Calculated properties

monoclinic CaBa2Sb2 (space group #14); r2SCAN+rVV10; shear modulus 11.8 GPa; E-modulus 31.1 GPa; Poisson's ratio 0.32; D_calc 4.49 g/cm³; bulk modulus 28.6 GPa; A^U 0.43
tetragonal AlPtRhNi (space group #119); r²SCAN; shear modulus 87.1 GPa; E-modulus 230 GPa; Poisson's ratio 0.32; D_calc 12 g/cm³; bulk modulus 217 GPa; A^U 1.4